Calculated properties

* amorphous In-Ga-Zn-O (In:Ga:Zn = 2:1:2), Zn atom (bonded to 4 O at 1.93 to 2.18 Å), quenched structure 5, no defects: LAK on r2SCAN geometries (remark: such values missed their lab check; a learned potential made the glass) ⁶⁷Zn quadrupole coupling C_Q (eQV_zz/h) -19.2 MHz
* InGaZnO4 (amorphous, quench rate = 3 K/ps), Zn atom (bonded to 5 O; 3.91 Å from the defect) at an O vacancy holding one H (charge -1; as H on metal; the missing O was bonded to 2 Ga and 2 Zn; nearest metals Ga at 1.6 Å, Zn at 1.7 Å, Zn at 2.0 Å, Ga at 2.5 Å and Zn at 3.4 Å): HSE06 on r2SCAN geometries (remark: such values missed their lab check; a learned potential made the glass; it may ionize in a larger cell; metals trap two of the electrons, and in HSE06 such forms are almost never as stable as charge +1) ⁶⁷Zn quadrupole coupling C_Q (eQV_zz/h) 16.0 MHz